RPBE ΔSCF on r2SCAN+rVV10 geometries predicts that a surface Si atom (bonded to 2 Si and 3 Ti, and to O of the adsorbate; level with the adsorbate-free surface's top heavy atom) beside intact adsorbed HCHO on bare, unpassivated (001) surface of the C54 polymorph of TiSi2 (surface coverage 0.64 nm⁻²) (remark: its lab check passed, but had no case like this; the thin slab distorts; the surface is metastable, as it has a lower form) has a Si 2p3/2 core-level binding energy (CLBE, Fermi-level reference, aligned to one measured peak) of 99.83 eV and a Si 2p3/2 chemical shift referenced to the substrate's own Si 2p3/2 line of 0.75 eV.